DFT results

[r2SCAN-D4//ωB97X-D3(BJ)] gaseous InFI, name: fluoroiodoindium (remark: not checked against measurements; probably a little low, as the bonds to iodine come out too short): electron affinity at the fixed neutral geometry = 2.53 eV, vertical detachment energy (VDE) of the anion = 3.31 eV
[PBE0-D3(BJ)//ωB97X-D3(BJ)] gaseous OsI, name: osmium monoiodide (remark: not checked against measurements; includes a large, rough spin-orbit shift; not a one-electron transition, so may not be a spectrum's first strong band; probably a little low, as the bonds to iodine come out too short): electron affinity at the fixed neutral geometry = 1.70 eV, vertical detachment energy (VDE) of the anion = 2.00 eV
[r2SCAN-D4//ωB97X-D3(BJ)] gaseous GaHI, name: hydridoiodogallium (remark: not checked against measurements; probably a little low, as the bonds to iodine come out too short): electron affinity at the fixed neutral geometry = 1.43 eV, vertical detachment energy (VDE) of the anion = 2.40 eV
[CCSD(T)//ωB97X-D3(BJ)] gaseous MoMe5, name: pentamethylmolybdenum (remark: not checked against measurements; spin-contaminated): electron affinity at the fixed neutral geometry = 0.30 eV
[B2GP-PLYP-D3(BJ)//ωB97X-D3(BJ)] gaseous VO(NH2)3, name: triamidooxovanadium (remark: not checked against measurements): electron affinity at the fixed neutral geometry = -0.61 eV, adiabatic electron affinity EA_ad = 0.55 eV, vertical detachment energy (VDE) of the anion = 1.20 eV
[ωB97M-V//ωB97X-D3(BJ)] gaseous W(PF3)2, name: bis(trifluorophosphine)tungsten (remark: not checked against measurements; spin-contaminated): electron affinity at the fixed neutral geometry = 1.80 eV
[CCSD(T)//ωB97X-D3(BJ)] gaseous GeCl2I2, name: dichlorodiiodogermane (remark: not checked against measurements; probably a little low, as the bonds to iodine come out too short): electron affinity at the fixed neutral geometry = 1.27 eV, vertical detachment energy (VDE) of the anion = 3.18 eV
[B2GP-PLYP-D3(BJ)//ωB97X-D3(BJ)] gaseous Rh(hfac)(C2H4), name: (ethylene)(hexafluoroacetylacetonato)rhodium (remark: not checked against measurements; spin-contaminated; an electronic state is unsure): electron affinity at the fixed neutral geometry = 0.78 eV
[r2SCAN-D4//ωB97X-D3(BJ)] gaseous CuH(acac), name: (acetylacetonato)hydridocopper (remark: not checked against measurements; the double hybrid and the other functionals disagree): electron affinity at the fixed neutral geometry = 1.45 eV, adiabatic electron affinity EA_ad = 1.74 eV, vertical detachment energy (VDE) of the anion = 2.37 eV
[B2GP-PLYP-D3(BJ)//ωB97X-D3(BJ)] gaseous CHI, name: iodomethylene (remark: not checked against measurements; a ground state's spin is unsure): electron affinity at the fixed neutral geometry = 1.46 eV, adiabatic electron affinity EA_ad = 1.72 eV
[B2GP-PLYP-D3(BJ)//ωB97X-D3(BJ)] gaseous SiH3SiH, name: silylsilylene (remark: not checked against measurements): electron affinity at the fixed neutral geometry = 1.44 eV, adiabatic electron affinity EA_ad = 1.57 eV, vertical detachment energy (VDE) of the anion = 1.66 eV
[r2SCAN-D4//ωB97X-D3(BJ)] gaseous FeH(CO)4, name: tetracarbonylhydridoiron (remark: not checked against measurements; the double hybrid and the other functionals disagree): electron affinity at the fixed neutral geometry = 2.01 eV, adiabatic electron affinity EA_ad = 2.81 eV, vertical detachment energy (VDE) of the anion = 3.38 eV
[B2GP-PLYP-D3(BJ)//ωB97X-D3(BJ)] gaseous Ga(acac)2, name: bis(acetylacetonato)gallium (remark: not checked against measurements; spin-contaminated): electron affinity at the fixed neutral geometry = 0.56 eV
[r2SCAN-D4//ωB97X-D3(BJ)] gaseous MnI(CO)3, name: tricarbonyliodomanganese (remark: not checked against measurements; a ground state's spin is unsure; probably a little low, as the bonds to iodine come out too short): electron affinity at the fixed neutral geometry = 2.03 eV
[ωB97M-V//ωB97X-D3(BJ)] gaseous Cu(hfac), name: (hexafluoroacetylacetonato)copper (remark: not checked against measurements): electron affinity at the fixed neutral geometry = 0.91 eV, adiabatic electron affinity EA_ad = 1.50 eV, vertical detachment energy (VDE) of the anion = 1.91 eV
[r2SCAN-D4//ωB97X-D3(BJ)] gaseous PtO2, name: platinum dioxide (remark: not checked against measurements): electron affinity at the fixed neutral geometry = 2.43 eV, adiabatic electron affinity EA_ad = 2.73 eV
[ωB97M-V//ωB97X-D3(BJ)] gaseous CrO2I2, name: diiododioxochromium (remark: not checked against measurements; unsure, as CCSD(T) disagrees; the double hybrid and the other functionals disagree; probably a little low, as the bonds to iodine come out too short): electron affinity at the fixed neutral geometry = 3.88 eV, vertical detachment energy (VDE) of the anion = 4.55 eV
[PBE0-D3(BJ)//ωB97X-D3(BJ)] gaseous SbH2I, name: dihydridoiodoantimony (remark: not checked against measurements; probably a little low, as the bonds to iodine come out too short): electron affinity at the fixed neutral geometry = 0.42 eV, vertical detachment energy (VDE) of the anion = 2.01 eV
[B2GP-PLYP-D3(BJ)//ωB97X-D3(BJ)] gaseous TiF(OH), name: fluoro(hydroxo)titanium (remark: not checked against measurements; spin-contaminated): electron affinity at the fixed neutral geometry = 0.54 eV, adiabatic electron affinity EA_ad = 0.63 eV, vertical detachment energy (VDE) of the anion = 0.63 eV
[B2GP-PLYP-D3(BJ)//ωB97X-D3(BJ)] gaseous RuO2I2, name: diiododioxoruthenium (remark: not checked against measurements; probably a little low, as the bonds to iodine come out too short): electron affinity at the fixed neutral geometry = 2.24 eV, vertical detachment energy (VDE) of the anion = 2.63 eV
[ωB97M-V//ωB97X-D3(BJ)] gaseous CuF(OH), name: fluoro(hydroxo)copper (remark: not checked against measurements; the double hybrid and the other functionals disagree): electron affinity at the fixed neutral geometry = 2.83 eV, adiabatic electron affinity EA_ad = 2.96 eV, vertical detachment energy (VDE) of the anion = 3.21 eV
[B2GP-PLYP-D3(BJ)//ωB97X-D3(BJ)] gaseous Ta(NEtMe), name: (ethylmethylamido)tantalum (remark: not checked against measurements; spin-contaminated): electron affinity at the fixed neutral geometry = 0.02 eV, adiabatic electron affinity EA_ad = 0.09 eV, vertical detachment energy (VDE) of the anion = 0.18 eV
[ωB97M-V//ωB97X-D3(BJ)] gaseous AgF2, name: silver difluoride (remark: not checked against measurements): electron affinity at the fixed neutral geometry = 4.25 eV, adiabatic electron affinity EA_ad = 4.51 eV, vertical detachment energy (VDE) of the anion = 4.80 eV
[r2SCAN-D4//ωB97X-D3(BJ)] gaseous Mo(CO)2(N2), name: dicarbonyl(dinitrogen)molybdenum (remark: not checked against measurements): electron affinity at the fixed neutral geometry = 1.26 eV, adiabatic electron affinity EA_ad = 1.33 eV, vertical detachment energy (VDE) of the anion = 1.32 eV
[r2SCAN-D4//ωB97X-D3(BJ)] gaseous GeCl3I, name: trichloroiodogermane (remark: not checked against measurements; probably a little low, as the bonds to iodine come out too short): electron affinity at the fixed neutral geometry = 1.22 eV, vertical detachment energy (VDE) of the anion = 3.41 eV
[r2SCAN-D4//ωB97X-D3(BJ)] gaseous CoI(CO), name: carbonyliodocobalt (remark: not checked against measurements; probably a little low, as the bonds to iodine come out too short): electron affinity at the fixed neutral geometry = 1.74 eV, vertical detachment energy (VDE) of the anion = 2.18 eV
[r2SCAN-D4//ωB97X-D3(BJ)] gaseous PtS, name: platinum monosulfide (remark: not checked against measurements; includes a large, rough spin-orbit shift): electron affinity at the fixed neutral geometry = 2.06 eV, adiabatic electron affinity EA_ad = 2.08 eV, vertical detachment energy (VDE) of the anion = 2.13 eV
[ωB97M-V//ωB97X-D3(BJ)] gaseous InClI2, name: chlorodiiodoindium (remark: not checked against measurements; probably a little low, as the bonds to iodine come out too short): electron affinity at the fixed neutral geometry = 1.15 eV, vertical detachment energy (VDE) of the anion = 3.24 eV
[r2SCAN-D4//ωB97X-D3(BJ)] gaseous TiI2, name: titanium diiodide (remark: not checked against measurements; probably a little low, as the bonds to iodine come out too short): electron affinity at the fixed neutral geometry = 1.58 eV
[B2GP-PLYP-D3(BJ)//ωB97X-D3(BJ)] gaseous MoCl5(NHtBu), name: (tert-butylamido)pentachloromolybdenum (remark: not checked against measurements; spin-contaminated; the neutral has a lower form): electron affinity at the fixed neutral geometry = 3.41 eV
[ωB97M-V//ωB97X-D3(BJ)] gaseous Pd(OAc), name: (acetato)palladium (remark: not checked against measurements; lacks the spin-orbit correction): electron affinity at the fixed neutral geometry = 0.77 eV
[ωB97M-V//ωB97X-D3(BJ)] gaseous Hf(EtCp), name: (ethylcyclopentadienyl)hafnium (remark: not checked against measurements): electron affinity at the fixed neutral geometry = 0.11 eV